First-principles data

* diamond cubic silicon, substitutional carbon impurity adjacent to the hydrogen interstitial (C_Si–H_i), charge 0, spin 1/2, about C3v symmetry, nucleus: Si with 1 H at 2.14 Å and 3 Si at 2.31 Å, with the most spin: r2SCAN on HSE06 geometries (remark: the isotropic part lacks core polarization) isotropic ²⁹Si hyperfine coupling a -150 MHz, axial ²⁹Si hyperfine coupling b (A∥ = a + 2b) -60.9 MHz